{"formula": "PbY2Br4Cl4", "sg": "C2/m", "xc": "rev-vdW-DF2", "calculated density [g/cm^3]": 3.93, "E_hull (compound itself excluded from the hull) [meV per atom]": 54}
{"formula": "LaPaO4", "sg": "R-3m", "xc": "DFT-HSE06", "calculated minimum direct band gap [eV]": 5.20, "calculated E_g (with SOC) [eV]": 4.82}
{"formula": "Cu4MgS3", "sg": "P-43m", "xc": "DFT-HSE06", "cell volume per atom [Å³/atom]": 15.7}
{"formula": "TlTaBr6", "sg": "C2/c", "xc": "r²SCAN+rVV10", "cell volume per atom [Å³/atom]": 30.3}
{"formula": "Ba2Zn3Bi4", "sg": "P4mm", "xc": "r²SCAN+rVV10", "cell volume per atom [Å³/atom]": 29.7}
{"formula": "HoCu3Cl6", "sg": "R3", "xc": "DFT-r2SCAN", "remark": "4f levels left out", "calculated bandgap [eV]": 2.99}
{"formula": "ThAl", "sg": "Cmcm", "xc": "r²SCAN+rVV10", "calculated bandgap [eV]": 0.00}
{"formula": "NaCd(SCN)3", "sg": "P63/m", "xc": "DFT-r2SCAN", "formation energy per atom [eV per atom]": -0.08}
{"formula": "C15 ytterbium dialuminide", "xc": "PBEsol, Reuss's bound at 300 K", "PBEsol Reuss bulk modulus K_R at 300 K [GPa]": 66, "measured": "bulk modulus = 46.7 GPa (290 K)"}
{"formula": "RbNbO2Br2", "sg": "Amm2", "xc": "DFT-HSE06", "calculated bandgap [eV]": 3.54}
{"formula": "Li6NiCo2O6F3", "sg": "P-1", "xc": "r²SCAN+U", "net magnetization [μB per atom]": 0.00}
{"formula": "OsPTe", "sg": "P21/c", "case": "temperature: 300, mass of: P, mass: 75.0", "xc": "Boltzmann equation in r²SCAN, with P's mass set to 75", "orientation-averaged phonon thermal conductivity at 300 K from the Boltzmann transport equation using r²SCAN and a modified mass for one element [W/(m·K)]": 25.74, "largest eigenvalue of κ_lat (r2SCAN, phonon BTE, T = 300 K, one element's mass altered) [W/(m·K)]": 28.46, "lattice thermal conductivity along the least conductive direction at 300 K (BTE, r2SCAN, one element's atomic mass modified) [W/(m·K)]": 23.24, "κ_L,max/κ_L,min at 300 K (r²SCAN, BTE, mass of one element modified)": 1.22, "κ_lat (avg., isotopically pure, 300 K, r2SCAN-BTE, mass of one element modified) [W/(m·K)]": 27.59, "mean relative phonon linewidth at 300 K (BTE, r2SCAN, one element's mass changed) [%]": 0.2}